compound  case  functional  remark  result
bare TiN(100)  reaction Ru(EtCp)2 → C14H17Ru* + H* (by C-H scission, on the surface's metal atoms; Ru(EtCp)2 = bis(ethylcyclopentadienyl)ruthenium) at a full inhibitor layer of trimethoxy(propyl)silane (bound by Si(nPr)(OMe)3 → SiC5H13O2* + CH3O*; 1.7 per nm²), 1.78 nm² cell, gas at 10 Pa  transition-state theory on optB88-vdW//r2SCAN+rVV10  not checked against measurements; from a constrained structure, not a true saddle; other bonds change too; with estimated vibrations  log10 of the back-reaction rate constant in s⁻¹ at 250 °C 12.6; log10 of the reactive sticking probability at 250 °C -18.2
bare W(110)  reaction MoO2Cl2 → MoOCl2* + O* at a full inhibitor layer of butylphosphonic acid (bound by BuPO3H2 → PC4H10O3* + ½ H2; 5.4 per nm²), 1.48 nm² cell, gas at 10 Pa  transition-state theory on rev-vdW-DF2//r2SCAN+rVV10  not checked against measurements; a higher saddle may lie on the way; from a constrained structure, not a true saddle; its electronic state is in doubt; other bonds change too; the inhibitors move aside, over an unknown barrier; the top may be a constrained point on the way into the layer; with estimated vibrations  log10 of the back-reaction rate constant in s⁻¹ at 400 °C -0.9
clean Ru(0001)  reaction TiI4 → TiI3* + I*, surface cell area 1.01 nm², p = 10 Pa  transition-state theory on rev-vdW-DF2//r2SCAN+rVV10  this method missed its lab check on sticking probabilities; a lower path may exist; other bonds change too  log10 of the back-reaction rate constant in s⁻¹ at 250 °C 9.6